Simulation summary

| Formula | Space group | Functional | Result |
|---|---|---|---|
| VW₄O₁₂ | Fmmm | r2SCAN+U | 3d orbital population per V atom (occupied states) 3.1; normalized first moment of the occupied V 3d projected density of states about EF -3.57 eV; 5d orbital population per W atom (occupied states) 3.2; normalized first moment of the occupied W 5d projected density of states about EF -6.14 eV; 2p orbital population per O atom (occupied states) 4.9; normalized first moment of the occupied O 2p projected density of states about EF -5.40 eV |
| K₃AgPu₂S₆ | C2/m | r2SCAN+rVV10 | magnetic moment at the Ag site -0.04 μB; magnetic moment at the Pu site 4.05 μB |